Calculated properties

Mn_Co substitutional defect at the Σ3 (112)/[1$\bar{1}$0] symmetric tilt GB in fluorite CoSi$_{2}$, 0.96 solute atoms per nm²
functional: r2SCAN + Landauer transport
remark: this method missed its lab check on pure metals' clean boundaries; what a magnetic solute adds depends strongly on the functional; may not be converged
specific resistance for spin-up electrons: 3.82 fΩ m²
specific resistance for spin-down electrons: 3.70 fΩ m²

Co-decorated Σ9 (221)[1$\bar{1}$0] symmetric tilt grain boundary in fcc Rh, substituting for Rh, 2.31 solute atoms per nm²
functional: LDA + Landauer transport
remark: the same calculation in r2SCAN missed its lab check on pure metals' clean boundaries; the functionals differ widely on the added resistance; what a magnetic solute adds depends strongly on the functional; may not be converged
specific resistance for spin-up electrons: 0.796 fΩ m²
specific resistance for spin-down electrons: 0.838 fΩ m²

(10$\bar{1}$5)[1$\bar{2}$10] STGB in hcp Ti
functional: PBEsol + Landauer transport
remark: the same calculation in r2SCAN missed its lab check; its magnetic state is unsure
specific resistance for spin-up electrons: 3.85 fΩ m²
specific resistance for spin-down electrons: 3.85 fΩ m²

Co at the Σ3(112)[1$\bar{1}$0] symmetric tilt GB in fcc Ir, substituting for Ir, 5.52 solute atoms per nm²
functional: PBEsol + Landauer transport
remark: the same calculation in r2SCAN missed its lab check on pure metals' clean boundaries; the functionals differ widely on the added resistance; what a magnetic solute adds depends strongly on the functional; may not be converged
specific resistance for spin-up electrons: 1.38 fΩ m²
specific resistance for spin-down electrons: 1.24 fΩ m²